Computed values

* PhSH adsorbed on 4H-SiC(0001), with one OH on each top Si atom, 1.02 intact molecules per nm²: r2SCAN+rVV10 (remark: not checked against measurements; an idealized termination) E_ads (negative for stable adsorption) -0.60 eV
* thiophene adsorbed on Mo(110), with half a layer of O in threefold hollows (2×1), 0.89 intact molecules per nm²: rev-vdW-DF2 (remark: not checked against measurements) E_ads (negative for stable adsorption) -0.73 eV
* CH3CHCH2 adsorbed on Si-terminated Mo3Si(110): optB88-vdW//rev-vdW-DF2 (remark: the same calculation in rev-vdW-DF2 missed its lab check) adsorption energy (negative values indicate binding) -0.73 eV, formation energy relative to CH4(g) and H2(g) 2.07 eV
* 2,2,6,6-tetramethyl-3,5-heptanedione (enol) adsorbed on amorphous SiO2 with 2.1 OSiMe3 and 2.1 OH per nm², 0.69 intact molecules per nm²: RPBE-D3//r2SCAN+rVV10 (remark: not checked against measurements; distant slab atoms move, so it may depend on the cell's size; one small patch, and a learned potential made the glass; the surface is metastable, as it has a lower form; at best metastable, as a reacted form is lower in r2SCAN+rVV10) E_ads (negative for stable adsorption) -0.80 eV
* RuCp2 adsorbed on bare monoclinic HfO2(-111), coverage 0.76 per nm², intact: rev-vdW-DF2//r2SCAN+rVV10 (remark: not checked against measurements) E_ads (negative for stable adsorption) -0.72 eV
* nitrogen adatom on the clean RuAl (110) surface, surface coverage 1.00 /nm²: r2SCAN+rVV10 (remark: this method missed its lab check) E_ads (negative for stable adsorption) -5.81 eV, adsorption energy with respect to 1/2 N2(g) -1.02 eV
* SiHMe3 adsorbed on bare bixbyite In2O3(111), 0.56 intact molecules per nm²: r2SCAN+rVV10 (remark: not checked against measurements; at best metastable, as a reacted form is lower in r2SCAN+rVV10) E_ads (negative for stable adsorption) -0.83 eV
* SiH2(NHtBu)2 adsorbed on a free monolayer of h-BN, 0.74 intact molecules per nm²: r2SCAN+rVV10 (remark: not checked against measurements) E_ads (negative for stable adsorption) -0.62 eV
* atomic Cl adsorbed on TiN(111), with a full layer of F in the places of the next N, surface coverage 1.08 /nm²: vdW-DF2 (remark: not checked against measurements; an idealized termination; a bond of the surface opens) E_ads (negative for stable adsorption) -2.16 eV, adsorption energy with respect to 1/2 Cl2(g) -1.02 eV
* Ti(N(CH3)2)4 adsorbed on Si-terminated C54-TiSi2(111) precovered with 17.6 Ti per nm², in-plane cell area 1.82 nm²: RPBE//rev-vdW-DF2 (remark: the same calculation in rev-vdW-DF2 missed its lab check on clean surfaces; the program warned about an electronic state) adsorption energy (negative values indicate binding) -0.69 eV
* Sn(NMe2)4 adsorbed on bare Rh(111), 1.01 intact molecules per nm²: vdW-DF2 (remark: the same calculation in r2SCAN+rVV10 missed its lab check; partly dissociated, with a bond stretched by over 18%; at best metastable, as a reacted form is lower in r2SCAN+rVV10) E_ads (negative for stable adsorption) -2.79 eV
* CpH* on CoSi2(110) (Co/Si termination): rev-vdW-DF2 (remark: this method missed its lab check) adsorption energy (negative values indicate binding) -1.58 eV, formation energy relative to CH4(g) and H2(g) 4.42 eV